Computed values

At the DFT (r2SCAN) level, orthorhombic AlIn₃PAs₂Sb (Amm2, orthorhombic) shows a formation energy from the elements of -0.1 eV per atom. According to HSE06@PBE, a two-dimensional structure of MgH₂O₂ has an ionization potential of 5.9 eV. At the DFT-PBEsol level, tetragonal Sr₂Pb₃(100) (P4/mbm, tetragonal) (16.9-Å-thick slab) shows an electron work function of 3.1 eV. At the DFT-PBE level, a neutral vacancy on the iodine sublattice (V_I) (next to 3 Mg) in a sheet of CaMg₂I₆ (supercell size: 27 atoms) (remark: doubtful: a missing or small moment may come from starting with too little spin, or none) shows a total magnetic moment per cell of 0.000 Bohr magnetons and a maximum local spin moment of 0.000 Bohr magnetons.